First-principles data

We ran ωB97M-V//r2SCAN+rVV10 on the ligand transfer F* + SiCl2(CH3)2 → Cl* + SiFCl(CH3)2, which hands Cl to a top Mg atom (originally bonded to 5 F) on MgF2(110) (1.58 nm² cell) (remark: r2SCAN+rVV10 missed its lab check on barriers; the ligand ends on another atom) and found that its Ea,overall (largest rise from any state to a later one, incl. desorption) is 0.90 eV. We ran r2SCAN+rVV10 on a surface Co atom (bonded to 7 Si, and to Si of the adsorbate; 0.6 Å below the adsorbate-free surface's top heavy atom) beside intact adsorbed SiH2 on Si-terminated bare CoSi2(111) surface (outermost trilayer Si-Co-Si) (coverage 0.91 per nm²) and found that its Co-Si bond length (min) is 2.26 Å, its largest bond length d(Co–Si) is 2.37 Å and its d(Co–Si_ads) is 2.26 Å. When the reaction [C2H3O2]* + MoF6 → F* + [C2H3O2]MoF5 at a full inhibitor layer of acetic acid (bound by AcOH + NH2* → C2H3O2* + NH3; 4.3 per nm²) on a-Si3N4 with 4.3 NH2/nm² and 4.3 NH/nm² (1.16 nm² cell, gas at 10 Pa) is calculated with transition-state theory on optB88-vdW//r2SCAN+rVV10 (remark: not checked against measurements; from a constrained structure, not a true saddle; its edge-sharing tetrahedra may be unusually reactive; one patch of a glass that a learned potential made; the slab has a lower form; with estimated vibrations), the log10(k/s⁻¹) from the adsorbed state at 400 °C is 2.2. We ran LAK on r2SCAN geometries on an In atom (neighbours O at 2.09, 2.15, 2.18, 2.36, 2.36 and 2.41 Å; nearest metal Zn at 2.93 Å; 5.06 Å from the defect) at an O vacancy holding one H (charge 0; as H on metal; the missing O was bonded to 1 In, 1 Ga and 2 Zn; nearest metals Ga at 1.8 Å, Zn at 2.1 Å, In at 2.4 Å, Zn at 2.6 Å and Ga at 2.6 Å) in amorphous InGaZnO4 (cooled at 270 K/ps) (remark: a learned potential made the glass; this form is never the stable one in HSE06) and found that its s-orbital spin population in the atom's PAW sphere is 0.001 electrons, its p spin population ρp inside the atom's PAW sphere is 0.001 electrons and its d-orbital spin population in the atom's PAW sphere is 0.000 electrons. When the bond-breaking step that turns adsorbed Al(C2H5)3F into adsorbed Al(C2H5)3 plus fluorine adatom on Al/Rh-terminated RhAl(110) is calculated with harmonic transition-state theory on rev-vdW-DF2 (remark: this method missed its lab check on barriers), the log10(k_rev/s⁻¹) at 300 °C, per site at unit coverages is 10.8. We ran transition-state theory on optB88-vdW//r2SCAN+rVV10 on the reaction O-[C5H13O2Si]* + HfCp(NMe2)3 → O-Hf(C5H5)(NMe2)2* + [C5H13O2Si]NMe2* (HfCp(NMe2)3 = (cyclopentadienyl)tris(dimethylamido)hafnium) at a full inhibitor layer of trimethoxy(propyl)silane (bound by Si(nPr)(OMe)3 + H* → SiC5H13O2* + CH4O; 2.5 per nm²), less one molecule per cell, on amorphous HfO2 with 6.7 OH per nm² (1.19 nm² cell, gas at 10 Pa) (remark: not checked against measurements; a by-product's leaving isn't counted; a higher saddle may lie on the way; an unconfirmed saddle; one patch of a glass that a learned potential made; other bonds change too; the product can fall back, so it assumes a further step that takes 1 s; with estimated vibrations) and found that its log10(net TOF / s⁻¹) at 150 °C, without competing reactions is -15.3, its log10(net TOF / s⁻¹) at 250 °C, without competing reactions is -15.0 and its log10(net TOF / s⁻¹) at 350 °C, without competing reactions is -15.5. When gaseous InCl2(NMe3) (name: dichloro(trimethylamine)indium) is calculated with B2GP-PLYP-D3(BJ)//ωB97X-D3(BJ) (remark: not checked against measurements), the IE_v is 7.71 eV, the adiabatic ionisation energy is 6.68 eV, the vertical electron affinity (VEA) is 1.76 eV, the AEA is 2.63 eV and the VDE of the anion is 3.37 eV. When a free-standing 1.24 nm diameter [110] nanowire of TaP (space group I41md) (36 atoms per repeat, as Ta18P18) is calculated with RPBE on rescaled r2SCAN geometries (remark: not checked against measurements; partly reconstructed from the ideal cut), the E − E_bulk per atom at 0 K is 0.542 eV atom⁻¹ and the excess energy normalized by the nominal surface area at 0 K is 1.68 J m⁻². We ran ωB97M-V/SMD//B3LYP-D4 on aqueous Si-Ge scission with F⁻ as the etching species (SiH(GeH3)2-GeH3 cluster for SiGe) (3 further explicit waters, etchant at 1 mol/L, associative path) (remark: this method missed its lab check; no saddle was found, so a constrained structure stands in for it) and found that its second-step (Si–Ge bond scission) transition-state electronic energy relative to the reactants at infinite separation is 18.9 kJ/mol. We ran r2SCAN+rVV10 on the reaction Hf(NMe2)4 → C8H23HfN4* + H* (by C-H scission, on the surface's metal atoms; Hf(NMe2)4 = tetrakis(dimethylamido)hafnium) on clean TiN(100) surface (1.16 nm² cell) (remark: not checked against measurements) and found that its reaction energy before product desorption, relative to the separated reactants is -2.97 eV. We ran B2GP-PLYP-D3(BJ)//ωB97X-D3(BJ) on the gas-phase dissociative ionization e⁻ + GaMe(OH2) → Ga(OH2) + CH3⁺ + 2 e⁻ (remark: not checked against measurements) and found that its thermochemical onset at 0 K is 12.42 eV. When the F⁻ + CHBr⁺ ion-pair channel of gas-phase CHFBr under electron impact is calculated with CCSD(T)//ωB97X-D3(BJ) (remark: not checked against measurements), the thermochemical onset at 0 K is 10.36 eV. We ran r2SCAN+rVV10 + harmonic transition-state theory on rescaled r2SCAN geometries and vibrations on P hopping between interstitial positions in elemental ruthenium (space group P6_3/mmc) (in the fastest direction, along [001], under 1 bar each of PH3 and H2, as if the solution stayed dilute and no compound formed) (remark: not checked against measurements; the small cell strains the interstitial, raising its energy; the small cell strains the saddle, raising its energy) and found that its base-10 logarithm of the permeability in atoms per meter per second at 100 °C is -33.9, its base-10 logarithm of the permeability in atoms per meter per second at 400 °C is -8.7 and its base-10 logarithm of the permeability in atoms per meter per second at 800 °C is 3.2. We ran r2SCAN+rVV10 on t-phase ZrO2 (P42/nmc) with 6.25% Nd (cation-site basis) and 1.56% compensating O vacancies (O-site basis) (clamped to the polar phase's (001) plane at +2% biaxial strain, in its own lowest orientation, one quasi-random Zr30Nd2O63 cell) (remark: the tetragonal cell is distorted, and is tetragonal only on average) and found that its mean Bader charge on Nd atoms is 2.23 e, its mean Bader charge on Zr atoms is 2.68 e and its mean Bader charge on O atoms is -1.35 e. We ran PBEsol (partly with r2SCAN force constants) + 3- and 4-phonon and isotope scattering on zincblende boron monophosphide (space group F-43m) (remark: not checked against measurements) and found that its average scattering rate τ⁻¹ of 1.5 THz phonons at room temperature is 2.4 ns⁻¹, its average scattering rate τ⁻¹ of 2 THz phonons at room temperature is 3.3 ns⁻¹, its average scattering rate τ⁻¹ of 3 THz phonons at room temperature is 6.2 ns⁻¹, its average scattering rate τ⁻¹ of 4 THz phonons at room temperature is 6.2 ns⁻¹, its average scattering rate τ⁻¹ of 6 THz phonons at room temperature is 13 ns⁻¹ and its average scattering rate τ⁻¹ of 8 THz phonons at room temperature is 41 ns⁻¹. When the aqueous cleavage of the Ge-Ge bond of GeH2(OH)-GeH3 (a cluster model of germanium) by water (3 further explicit waters, in pure water, direct path with no adduct) is calculated with r2SCAN-D4/SMD//B3LYP-D4 (remark: this method missed its lab check; the change with temperature is unreliable; ωB97M-V's barriers for Ge and SiGe are far above those from measured etch rates), the base-10 logarithm of the per-bond Eyring rate (s⁻¹) in neat water at 80 °C is -8.8 and the base-10 logarithm of the per-bond Eyring rate (s⁻¹) in neat water at 160 °C is -6.2. When a substrate-free Hf0.5Zr0.5O2 film with a thickness of 6 cation layers, cut parallel to the (100) plane of the polar Pca21 crystal (polar axis c, Hf and Zr in alternate planes, with 1 × (O replaced by 2 Cl) on each face per 26 Å² cell) is calculated with LDA on r2SCAN+rVV10 geometries (remark: not checked against measurements), the E_surf (mean of both faces, relative to the crystal and free HCl and H2O at 0 K) is 1.05 J m⁻², the energy above the monoclinic bulk (space group P21/c), with HCl and H2O referenced to the free molecules at 0 K is 322.2 meV per cation, the E(parent bulk) − E(monoclinic P21/c bulk) is 43.3 meV per cation, the energy of the exchange reaction between the bare film and HCl, evolving H2O, per O replaced by 2 Cl (negative if exothermic) is -1.227 eV and the vacuum level (VL) offset of the +P face with respect to the −P face is -0.28 eV. We ran PBE0-D3(BJ) on the gas-phase reaction RuHBr2 → RuBr + HBr (remark: not checked against measurements; the saddle lies below the separated products) and found that its enthalpy of activation at 298 K (one step) is 142.2 kJ/mol and its ΔS‡ (298 K, 1 bar), one step is 9 J/(mol K). We ran r2SCAN meta-GGA on Al on Ti's site in a stack of monoclinic HfO2(010) between TiN(001) electrodes (in the electrode's outer plane at interface 1, at a site bonded to 5 N + 1 O, 9.4×10¹³ per cm²) (remark: one site in one model; only its sign was checked against measurements) and found that its change in electron barrier height, ΔΦB,n (positive = higher EWF) is -0.01 eV. We ran r2SCAN on PBEsol geometries on site-exchange disorder in moly disilicide (space group I4/mmm) (long-range order parameter 0.76, where 1 is ordered and 0 random) (remark: run without spin, though such a defect may be magnetic) and found that its approximate Mo share of the projected DOS at the Fermi level is 81 % and its approximate Si share of the projected DOS at the Fermi level is 19 %. When the aqueous cleavage of the Si-N bond of Si(NH2)3-NH2 (a cluster model of silicon nitride) by H3PO4 with H3O⁺ (3 further explicit waters, etchant at 1 mol/L, its parts already together, associative path) is calculated with ωB97M-V/SMD//B3LYP-D4 (remark: this method missed its lab check; the change with temperature is unreliable; probably overstates the barrier, as another protonated group would leave first; ωB97M-V's Si-N barriers are far below those from measured etch rates), the Δ‡G at 80 °C (greatest increase from the reactants or any preceding local minimum, counting those off the path) is 82.3 kJ/mol, the log10 of the per-bond transition state theory rate in s⁻¹ at 80 °C with 1 M preformed etchant complex is 0.7, the Δ‡G at 160 °C (greatest increase from the reactants or any preceding local minimum, counting those off the path) is 82.4 kJ/mol and the log10 of the per-bond transition state theory rate in s⁻¹ at 160 °C with 1 M preformed etchant complex is 3.0. We ran HSE06+D3(BJ)//r2SCAN+rVV10 on tantalum cluster containing 2 atoms on alpha-cristobalite SiO2(101), single silanol density 4.9 per nm² (unreacted with the surface) (remark: the same calculation in r2SCAN+rVV10 missed its lab check; may include a change of the surface itself; rests on an intact structure that is metastable against reacting with the surface) and found that its energy of the heaped or upright form less the flat-lying form is 0.50 eV. When the reaction CrOBr2(g) + e⁻ → CrOBr⁻(g) + Br(g) is calculated with r2SCAN-D4//ωB97X-D3(BJ) (remark: not checked against measurements), the thermochemical onset at 0 K is 1.35 eV. When gaseous SiCl(NMe2)2⁻ (singlet, anion of: chlorobis(dimethylamido)silicon) is calculated with ωB97X-D3(BJ), the Hirshfeld atomic charge of Si is 0.01 e, the Hirshfeld atomic charge of Cl is -0.36 e, the min. Hirshfeld charge, single NMe2 ligand is -0.34 e and the most positive Hirshfeld fragment charge of a dimethylamido (NMe2) ligand is -0.31 e.